Computed values

Within PBEsol+DMFT at 600 K with a fixed double counting, paramagnetic, the V-In-Sn compound V6InSn (Pm-3) (double counting: fixed, bands: pbesol, kelvin: 600) is found to have a paramagnet's gap by DMFT of 0.0 eV, a mass enhancement by DMFT of 1.43, an electronic heat capacity coefficient γ by DMFT, per formula unit of 60.0 mJ/(mol K²), a paramagnet's largest lasting local moment along one axis by DMFT of 0.47 μB and a largest instantaneous local moment along one axis by DMFT of 1.96 μB.
the tungsten silicide WSi (P-6m2) was studied in HSE06 with spin-orbit coupling, where its band gap by HSE06 with spin-orbit coupling equals 0.00 eV.
Within r²SCAN+U, Cu3Mg2OsO6 (C2/m) is found to have a formation energy of -1.63 eV per atom.
TiCrB3 (Cmcm) (no spin) was studied in DFT-r2SCAN, where its shear modulus equals 245 GPa and its Young's modulus equals 571 GPa.
Within DFT-r2SCAN, the lutetium technetium nitride LuTcN3 (Pnma) is found to have a bulk modulus of 259 GPa.
Within DFT-r2SCAN, the (03-31) surface of Ir2WO6 (P321) (remark: may be polar) is found to have a surface energy of 1.90 J/m².
Within DFT-r2SCAN, the (201) surface of CeSm2Ru2 (C2/c) is found to have a surface energy of 1.09 J/m².
the lead magnesium iridium oxide Pb2MgIrO6 (C2/m) was studied in DFT-HSE06, where its calculated least direct gap equals 1.16 eV.
the manganese hafnium molybdenum nitride Mn2Hf3MoN3 (Cmme) was studied in DFT-PBEsol, where its calculated band gap equals 0.00 eV.
the gallium selenide Ga3Se4 (Pnma) was studied in r²SCAN+rVV10, where its formation energy equals -0.67 eV per atom.
The (100) surface of Nb2V4InSn (P4/mmm) was studied in DFT-PBEsol, where its surface energy equals 2.01 J/m².
Ni7Fe2Si3O16 (R3m) was studied in DFT-r2SCAN, where its shear modulus equals 93 GPa and its Young's modulus equals 244 GPa.
Within r²SCAN+U, CuVF4 (P21/c) (remark: the magnetic order is undecided) is found to have a net magnetic moment of 0.33 μB per atom.
the magnesium zinc sulfide MgZnS2 (Pna21) was studied in r²SCANh, where its formation energy equals -1.34 eV per atom.
ScTiNi2Be18Si4 (I4/mcm) was studied in DFT-r2SCAN, where its net magnetic moment equals 0.00 μB per atom.
Within DFT-r2SCAN, Ca3CSe (Imm2) is found to have a density of 2.58 g/cm³, an energy above competing phases of 175 meV/atom, a cohesive energy of 4.13 eV/atom and a states at Fermi level of 0.12 per eV per atom.